Calculated properties

When the reaction H2* + Br* → HBr* + H* on Sc/Si-terminated ScSi(010) (axes c < a < b) is calculated with RPBE//rev-vdW-DF2 (remark: probably too high; no saddle, and the path may rise further), the maximum energy along the proposed reaction path, relative to the separately adsorbed reactants is 2.11 eV.